Computed values

Crystal & Case & Method & Remark & Result \\
\hline
anatase TiO2:Be,Ta (1 Be and 2 Ta at Ti sites, 8-formula-unit cell) & most stable configuration found, cell and ions fully relaxed, P1 symmetry, ideal anatase axes (a ≤ b), single-domain response at fixed strain, T = 0 K & r2SCAN+rVV10 with PBEsol's Born charges and ε∞ & this method missed its lab check; the cell is polar, so this may be a frozen ferroelectric's response & ε_r along b between E = −1 and +1 MV/cm 48.3; induced dipole moment per unit volume along b at 1 MV/cm (dielectrically stiffer sense) 4.04 μC cm⁻²; energy stored per unit volume in a 1 MV/cm field along the stiffer of the ±b directions 1.99 J/cm³; field-induced polarization at 1 MV/cm along b in the softer sense 4.33 μC cm⁻²; stored energy density at 1 MV/cm along the b axis for the softer field polarity 2.18 J/cm³ \\
rutile polymorph of TiO2 & (001) layer at 25% of the full epitaxial strain imposed by IrO2, P42/mnm symmetry, ideal rutile setting with a ≤ b, single-domain response at constant strain and 0 K & DFT (PBEsol) & the same calculation in r2SCAN+rVV10 missed its lab check; undoped rutile TiO2 comes out much too soft & large-signal ε_r (E ⊥ film plane, ±1 MV/cm) 377; out-of-plane induced polarization at 1 MV/cm 33.26 μC cm⁻²; stored energy density at an out-of-plane field of 1 MV/cm 12.04 J/cm³ \\
perovskite-phase NdScO3 & stress-free Pnma structure, pseudocubic axes a ≤ b ≤ c, single domain, 0 K, constant strain & r2SCAN+rVV10 with PBEsol's Born charges and ε∞ & not checked against measurements & a-axis relative permittivity between −1 and +1 MV/cm 23.8; polarization change ΔP along a under an applied field of 1 MV/cm 2.02 μC cm⁻²; capacitive energy density at an a-axis electric field of 1 MV/cm 1.00 J/cm³ \\
perovskite CaTiO3 with 2 Y substituting for Ti and 1 O vacancy per 8 formula units & minimum-energy configuration among those sampled, fully optimized, P1 symmetry, a ≤ b ≤ c in pseudocubic notation, monodomain, clamped-cell response at 0 K & r2SCAN+rVV10 with PBEsol's Born charges and ε∞ & this method missed its lab check; the cell is polar, so this may be a frozen ferroelectric's response; r2SCAN+rVV10 overestimates undoped CaTiO3's permittivity & a-axis relative permittivity between −1 and +1 MV/cm 49.7; ΔP_a at E = 1 MV/cm (stiffer polarity) 4.24 μC cm⁻²; a-axis stored energy density U at 1 MV/cm for the stiffer polarity 2.22 J/cm³; P(1 MV/cm) − P(0) along a in the softer sense 4.39 μC cm⁻²; stored energy density ∫E dP from 0 to 1 MV/cm along a, in the softer sense 2.33 J/cm³ \\